Computed values

tetragonal Zr2ScFe2Cu (space group I4mm, No. 107)
functional: r2SCAN
energy of mixing from Sc3Fe2Cu and Zr3Fe2Cu in the P4/mmm structure: -21.50 meV/atom